First-principles data

Q: What does r2SCAN+SOC give for a N_C center (site 2 of 6) in Al4Hf2ZrC6 (R3m) (1 in 24)?
A: The density of states within about 0.4 eV of the Fermi energy is 0.092 states/eV per atom.